First-principles data

[PBE0] Mn5Si3-type Zr5Si3: TD = 496 K [expt.: Debye temperature 434 K (calorimetric, low-temperature specific heat)]
[PBE0] Ba4Ag3Ge20 (Pm-3n) (remark: perhaps far from converged in the k-mesh): TD = 218 K [expt.: Debye temperature 240 K (type-I clathrate, diffraction, single-crystal XRD ADPs)]
[PBE0] zinc-blende InAs (F-43m): TD = 256 K [expt.: Debye temperature 251 K (zincblende, 0 K, from elastic constants)]
[r2SCAN0] cubic SrF2 (Fm-3m): TD = 387 K [expt.: Debye temperature 380 K]
[r2SCAN0] SrAuSi3 (#107): TD = 346 K [expt.: Debye temperature 410 K (BaNiSn3 type, polycrystal, calorimetric, specific heat)]
[PBE0] Li2MoO4 (#148): TD = 355 K
[r2SCANh] Au (Fm-3m): TD = 132 K [expt.: Debye temperature 164 K (calorimetric, low temperature)]
[r2SCANh] rutile MnF2: TD = 396 K [expt.: Debye temperature 392.4 K (rutile, 293 K, from elastic constants, Hill average of single-crystal constants, pulse ultrasonic)]